Simulation summary

| Crystal | Space group | Case | Functional | Remark | Maximum zone-center phonon frequency (no LO-TO splitting) [cm-1] |
|---|---|---|---|---|---|
| Ta2MoO8 | Cmm2 | - | r2SCAN | without LO-TO splitting | 969 |
| L10 manganese aluminum | - | -2.4% biaxial strain parallel to (110) | rev-vdW-DF2 | without LO-TO splitting | 358 |